Crystal  Case  Theory  Remark  Bonded Al–C distance [Å]  Bonded Al–Cl distance [Å]  Length of the shortest bond from aluminum to surface nitrogen [Å]  max. Al-N bond length (adsorbate-substrate) [Å]  Al–Ga bond length to the surface [Å]  Δz above the uppermost heavy atom of the adsorbate-free surface [Å]
bare GaN(10-10)  Al atom (in CH3AlCl; bonded to C and Cl, and to 2 N and Ga of the surface) of reacted AlMe2Cl (split into CH3AlCl (on Ga and N) and CH3 (on Ga)), coverage 1.01 per nm²  r2SCAN+rVV10  other products may be lower  1.94  2.30  1.94  1.96  2.54  1.4